{"formula": "a regular Si-O bond near the interface of SiO2 on Si0.5Ge0.5(001) strained to Si", "case": "0.6 Å into the Si0.5Ge0.5 from interface 1, total charge 0, reaction: Si-O + NH3 → Si-NH2 + H-O", "xc": "DFT-HSE06", "remark": "one path at one site in one model; the bonds that change differ from those named; not checked against measurements", "ΔE_IS vs. neutral site + NH3(g) [eV]": 0.57, "TS energy referenced to the separated reactants, neutral site and gas-phase NH3 [eV]": 2.25, "E_FS relative to neutral site + NH3(g) [eV]": 2.00}